Computed values

- Si: silicon with 1 B and 2 Sb added, and 2 Si removed, structure 5a8345: PBEsol energy relative to the starting structure -0.03 eV